DFT results

compound & symmetry & system & theory & remark & result \\
\hline
CoO$_{2}$Zn & R-3m, no. 166 & Cr incorporated on the Co sublattice, substituted fraction x = 1/7 & PBEsol & not the ground state & density of states within about 0.4 eV of the Fermi level 0.481 states/eV per atom; spin polarisation near the Fermi level -95.05 %; net spin moment of the cell 20.01 μB; largest spin moment on one atom 2.761 μB \\
MoNW & I4$_{1}$md, no. 109 & B incorporated on the N sublattice, with 25% boron & r2SCAN+SOC & - & density of states within about 0.4 eV of the Fermi level 0.467 states/eV per atom \\
Cd$_{2}$Li$_{2}$Pd$_{3}$Pt$_{9}$ & Fmm2, no. 42 & - & r2SCAN & - & density of states within about 0.4 eV of the Fermi level 0.719 states/eV per atom; energy of mixing from LiPt6Cd and LiPd6Cd in the P4/mmm structure -3.380 meV/atom \\
AgAl$_{4}$Ni$_{2}$Ru & R-3m, no. 166 & Si incorporated on the Al sublattice (next to 1 Ag, 6 Al, 4 Ni and 3 Ru), with 25% silicon & r2SCAN & - & density of states within about 0.4 eV of the Fermi level 0.320 states/eV per atom \\
Na3W5 & R32 & - & PBE & - & density of states within about 0.4 eV of the Fermi level 0.904 states/eV per atom \\
CoIrRu & P3m1, no. 156 & neutral Ir vacancy, periodic cell with 27 atoms & LDA & - & density of states within about 0.4 eV of the Fermi level 1.365 states/eV per atom; spin polarisation near the Fermi level -3.68 %; largest spin moment on one atom 0.937 μB \\
AlB2-type HfB2 & P6/mmm & neutral Hf vacancy, 24-atom cell & PBE & - & density of states within about 0.4 eV of the Fermi level 0.166 states/eV per atom \\
Cd$_{2}$Ni$_{5}$Zn$_{5}$ & P-3m1, no. 164 & - & r2SCAN & - & density of states within about 0.4 eV of the Fermi level 0.616 states/eV per atom \\
NbSi$_{4}$W & C2/m, no. 12 & neutral Si vacancy (next to 2 Nb, 5 Si and 3 W), periodic cell with 36 atoms & optB88-vdW & - & density of states within about 0.4 eV of the Fermi level 0.357 states/eV per atom \\
C$_{2}$NbSi & P3m1, no. 156 & Ta incorporated on the Nb sublattice (site 2 of 2), substituted fraction x = 1/8 & PBE & - & density of states within about 0.4 eV of the Fermi level 0.284 states/eV per atom \\
ordered W$_{0.5}$Mo$_{0.5}$Al$_{5}$ & P312, no. 149 & Sn incorporated on the Al sublattice (site 3 of 5), substituted fraction x = 1/30 & LDA & - & density of states within about 0.4 eV of the Fermi level 0.199 states/eV per atom \\
CoNi$_{2}$Si$_{2}$Ti & Pmc2$_{1}$, no. 26 & neutral Si vacancy (next to 1 Co, 4 Ni and 4 Ti), periodic cell with 24 atoms & LDA & - & density of states within about 0.4 eV of the Fermi level 0.809 states/eV per atom \\
purple plague (AuAl2) & Fm-3m & - & PBEsol & doubtful & density of states within about 0.4 eV of the Fermi level 0.337 states/eV per atom \\
TaWS4 & P-6m2 & V substituting for Ta, 1 in 4 & PBE & - & density of states within about 0.4 eV of the Fermi level 0.302 states/eV per atom; spin polarisation near the Fermi level -7.14 %; net spin moment of the cell 1.608 μB; largest spin moment on one atom 1.181 μB \\
NbWSe3Te & P3m1 & neutral Se vacancy (site 1 of 3), 24-atom cell & LDA & doubtful & density of states within about 0.4 eV of the Fermi level 0.281 states/eV per atom \\
ordered NbW$_{0.5}$Mo$_{0.5}$Se$_{4}$ & Pmm2, no. 25 & neutral Nb vacancy (site 2 of 2), periodic cell with 24 atoms & revTPSS & - & density of states within about 0.4 eV of the Fermi level 0.279 states/eV per atom \\
CoPd3Si8 & Pmmm & - & LAK & - & density of states within about 0.4 eV of the Fermi level 0.219 states/eV per atom \\
MoN$_{2}$Ti & Pmm2, no. 25 & neutral Ti vacancy, periodic cell with 32 atoms & PBEsol & - & density of states within about 0.4 eV of the Fermi level 0.269 states/eV per atom \\
Ge$_{10}$SiSn & Pm, no. 6 & neutral Ge vacancy (site 7 of 10), periodic cell with 24 atoms & r2SCAN & - & density of states within about 0.4 eV of the Fermi level 0.166 states/eV per atom \\
MnB2 & P6/mmm & neutral H interstitial, 24-atom cell & r2SCAN & - & density of states within about 0.4 eV of the Fermi level 0.195 states/eV per atom; net spin moment of the cell 0.067 μB; largest spin moment on one atom 2.783 μB \\
AuCu$_{4}$Y & F-43m, no. 216 & - & vdW-DF-cx & - & density of states within about 0.4 eV of the Fermi level 0.485 states/eV per atom \\
Ta$_{3}$W$_{4}$ & R3, no. 146 & neutral W vacancy (site 2 of 2), periodic cell with 35 atoms & r2SCAN+D3(BJ) & - & density of states within about 0.4 eV of the Fermi level 0.640 states/eV per atom \\
Si$_{2}$TiW & P-6m2, no. 187 & - & r2SCAN & - & density of states within about 0.4 eV of the Fermi level 0.462 states/eV per atom \\
Sn2S3Te & P3m1 & - & LDA & - & density of states within about 0.4 eV of the Fermi level 0.260 states/eV per atom \\
Fe$_{2}$Ni$_{3}$PdRu$_{2}$ & P4mm, no. 99 & Ag incorporated on the Ni sublattice (site 2 of 3), with 16.7% silver & PBEsol & - & density of states within about 0.4 eV of the Fermi level 1.238 states/eV per atom; spin polarisation near the Fermi level -23.01 %; net spin moment of the cell 15.53 μB; largest spin moment on one atom 2.893 μB \\
Co$_{4}$LaNi & Cmmm, no. 65 & - & r2SCAN & - & density of states within about 0.4 eV of the Fermi level 0.886 states/eV per atom; spin polarisation near the Fermi level -67.73 %; largest spin moment on one atom 1.706 μB \\
ordered Hf$_{0.5}$Zr$_{3.5}$C$_{3}$N & C2/m, no. 12 & - & PBE & - & density of states within about 0.4 eV of the Fermi level 0.197 states/eV per atom \\
Ni$_{3}$PdSi$_{4}$ & P2$_{1}$/m, no. 11 & neutral Ni vacancy (site 1 of 3), periodic cell with 32 atoms & r2SCAN & - & density of states within about 0.4 eV of the Fermi level 0.290 states/eV per atom \\
Ge$_{7}$Pb & P3m1, no. 156 & neutral Pb vacancy, periodic cell with 32 atoms & PBEsol & - & density of states within about 0.4 eV of the Fermi level 0.263 states/eV per atom \\
Ge$_{4}$NbTi & Amm2, no. 38 & - & PBE & - & density of states within about 0.4 eV of the Fermi level 0.510 states/eV per atom \\
Ge$_{3}$PtSr & I4mm, no. 107 & - & PBEsol & - & density of states within about 0.4 eV of the Fermi level 0.317 states/eV per atom \\
Al$_{2}$NiRu & Fm-3m, no. 225 & - & PBE & - & density of states within about 0.4 eV of the Fermi level 0.376 states/eV per atom \\